First-principles data

* Rb7Hf2Re3O12(BO3)4 [#143]: DFT-r2SCAN density 4.75 g/cm³, signed distance to the hull of all other phases (positive above) 66 meV atom⁻¹, cohesive energy per atom 5.76 eV per atom